First-principles data

At the PBEsol level, CoTa4Si (I422, tetragonal) shows a cell volume per atom of 15.5 Å³/atom.